Calculated properties

- a-InGaZnO$_{4}$, O atom (bonded to 1 In, 1 Ga and 1 Zn; 2.18 Å from the defect) at an O vacancy holding two H (charge +2; as one H on metal and a hydroxyl; the missing O was bonded to 1 In and 2 Ga; nearest metals Ga at 1.9 Å, Ga at 2.1 Å, In at 2.3 Å, Zn at 2.9 Å and Zn at 3.1 Å): r2SCAN meta-GGA (remark: such values missed their lab check; a learned potential made the glass; includes a lasting rearrangement of the glass) ¹⁷O C_Q 3.52 MHz, η$_{Q}$ 0.21
- a-In–Ga–Zn–O with cation ratio In:Ga:Zn = 2:3:1, O atom (bonded to 2 In, 1 Ga and 1 Zn; 3.56 Å from the defect) at an O vacancy holding one H (charge -1; as H on metal; the missing O was bonded to 2 In, 1 Ga and 1 Zn; nearest metals In at 1.5 Å, In at 1.8 Å, In at 2.6 Å, In at 2.8 Å and Ga at 3.4 Å): LAK on r2SCAN geometries (remark: such values missed their lab check; a learned potential made the glass; metals trap two of the electrons, and in HSE06 such forms are almost never as stable as charge +1) ¹⁷O C_Q 3.14 MHz
- a-Ga$_{2}$O$_{3}$, O atom (bonded to 3 Ga; 2.80 Å from the defect) at an O vacancy (charge 0; the missing O was bonded to 3 Ga; nearest metals Ga at 1.5 Å, Ga at 1.7 Å, Ga at 2.2 Å, Ga at 3.3 Å and Ga at 3.5 Å): HSE06 on r2SCAN geometries (remark: such values missed their lab check; a learned potential made the glass) ¹⁷O C_Q 5.84 MHz
- a-In–Ga–Zn–O with cation ratio In:Ga:Zn = 1:2:1, O atom (bonded to 1 In, 1 Ga and 1 Zn; 2.90 Å from the defect) at an O vacancy (charge 0; the missing O was bonded to 1 In, 2 Ga and 1 Zn; nearest metals Ga at 1.6 Å, In at 1.6 Å, Zn at 1.9 Å, Ga at 3.2 Å and Ga at 3.2 Å): r2SCAN meta-GGA (remark: such values missed their lab check; a learned potential made the glass; includes a lasting rearrangement of the glass) ¹⁷O C_Q 5.12 MHz, η$_{Q}$ 0.30
- a-In–Ga–Zn–O with cation ratio In:Ga:Zn = 4:1:1, O atom (bonded to 2 In and 1 Zn; 3.17 Å from the defect) at interstitial H (charge -1; as H on metal; nearest metals In at 1.8 Å, In at 2.1 Å, Zn at 2.2 Å, Zn at 2.8 Å and Ga at 3.0 Å): HSE06 on r2SCAN geometries (remark: such values missed their lab check; a learned potential made the glass; the structure isn't a minimum in HSE06; usually not the lowest form at this charge) ¹⁷O C_Q 2.26 MHz
- a-In–Ga–Zn–O with cation ratio In:Ga:Zn = 2:1:2, O atom (bonded to 1 In, 1 Ga and 2 Zn; 1.99 Å from the defect) at an O vacancy (charge +2; the missing O was bonded to 2 In, 1 Ga and 1 Zn; nearest metals Zn at 2.0 Å, Ga at 2.4 Å, In at 2.4 Å, In at 2.4 Å and Zn at 3.2 Å): LAK on r2SCAN geometries (remark: such values missed their lab check; a learned potential made the glass; includes a lasting rearrangement of the glass) ¹⁷O C_Q -2.06 MHz
- amorphous In-Zn oxide (In:Zn = 1:1), O atom (bonded to 4 In; 3.05 Å from the defect) at interstitial H (charge -1; as a hydroxyl; nearest metals In at 2.6 Å, In at 2.6 Å, Zn at 2.7 Å, In at 2.7 Å and In at 2.9 Å): HSE06 on r2SCAN geometries (remark: such values missed their lab check; a learned potential made the glass; it may ionize in a larger cell; metals trap two of the electrons, and in HSE06 such forms are almost never as stable as charge +1; the sign means little, as η is near 1) ¹⁷O C_Q 2.00 MHz
- indium zinc oxide (amorphous, 2 In per 1 Zn), O atom (bonded to 2 In and 2 Zn at 1.95 to 2.21 Å), defect-free, quenched sample 1: LAK on r2SCAN geometries (remark: such values missed their lab check; a learned potential made the glass; the sign means little, as η is near 1) ¹⁷O C_Q 1.35 MHz